Computed values

With DFT (r2SCAN), we obtain for tetragonal LaNiB₄ in I4/mmm, #139 a principal EFG component Vzz at the Ni site of -2.86 ×10²¹ V/m², a quadrupole asymmetry parameter for nickel of 0.77, a Ni quadrupolar coupling constant CQ (absolute value) of 11.2 MHz and a max. NQR freq. (Ni) of 6.12 MHz.